Simulation summary

crystal & symmetry & system & experimental value & theory & result \\
\hline
In3 La1 & No. 221 & - & - & DFT-r2SCAN & lowest Γ-point phonon frequency excluding acoustic modes (imaginary reported as negative) 68.77 cm^-1 \\
Nb1 P1 & No. 109 & -1.5% uniaxial strain parallel to [001] & - & DFT-PBEsol & lowest Γ-point phonon frequency excluding acoustic modes (imaginary reported as negative) 184.0 cm^-1 \\
beta-MgH₂ & No. 205 & - & MgH2 (P42/mnm): refractive index = 1.95 (at 589 nm, middle principal value) & DFT-r2SCAN & lowest Γ-point phonon frequency excluding acoustic modes (imaginary reported as negative) 154.0 cm^-1; average high-frequency dielectric constant 4.117; orientationally averaged refractive index in the long-wavelength limit 2.029; ne − no 0.000 \\
CaF2-type NiSi₂ & - & +1.5% shear deformation between [001] and [110] & - & SevenNet-l3i5 (machine-learned potential) & lowest Γ-point phonon frequency excluding acoustic modes (imaginary reported as negative) 261.9 cm^-1 \\
Cr1 O6 W1 & No. 123 & - & - & PET-OMat-S (machine-learned potential) & lowest Γ-point phonon frequency excluding acoustic modes (imaginary reported as negative) -275.9 cm^-1 \\
H1 Si3 & No. 164 & (0001)-plane biaxial strain: +1% & - & DFT (LDA) & lowest Γ-point phonon frequency excluding acoustic modes (imaginary reported as negative) 78.96 cm^-1 \\
Ge1 Si1 & No. 156 & at 4 GPa & - & Tersoff (force field) & lowest Γ-point phonon frequency excluding acoustic modes (imaginary reported as negative) 78.72 cm^-1 \\
ScCu2InO4 & C2/m & - & - & SevenNet-l3i5 (machine-learned potential) & lowest Γ-point phonon frequency excluding acoustic modes (imaginary reported as negative) 57.37 cm^-1 \\
Nb1 Ru2 Ta1 & No. 123 & (001)-plane biaxial strain: -3.6% & - & AM05 & lowest Γ-point phonon frequency excluding acoustic modes (imaginary reported as negative) 97.69 cm^-1 \\
InGa2As3 & Imm2 & -0.5% biaxial strain in the (010) plane & - & DFT-PBEsol & lowest Γ-point phonon frequency excluding acoustic modes (imaginary reported as negative) 56.11 cm^-1 \\
Al3 O6 V1 & No. 146 & - & - & MACE-MPA-0 (machine-learned potential) & lowest Γ-point phonon frequency excluding acoustic modes (imaginary reported as negative) 215.6 cm^-1 \\
Al1 W1 & No. 65 & - & - & PET-OMAD-S (machine-learned potential) & lowest Γ-point phonon frequency excluding acoustic modes (imaginary reported as negative) 51.48 cm^-1 \\
Ga2 Li1 & No. 225 & - & - & RPBE & lowest Γ-point phonon frequency excluding acoustic modes (imaginary reported as negative) 97.86 cm^-1 \\
B1 In1 N1 P1 & No. 156 & at 12 GPa & - & PET-OMat-S (machine-learned potential) & lowest Γ-point phonon frequency excluding acoustic modes (imaginary reported as negative) 117.8 cm^-1 \\
cubic perovskite BaZrO₃ & - & (001)-plane biaxial strain: +1.5% & unstrained BaZrO3 (Pm-3m): electronic permittivity = 4 & DFT-PBE & lowest Γ-point phonon frequency excluding acoustic modes (imaginary reported as negative) 71.35 cm^-1; average high-frequency dielectric constant 4.883 \\
rock-salt CsF & Fm-3m & +1% biaxial strain in the (001) plane & - & DFT-PBE & lowest Γ-point phonon frequency excluding acoustic modes (imaginary reported as negative) 90.70 cm^-1 \\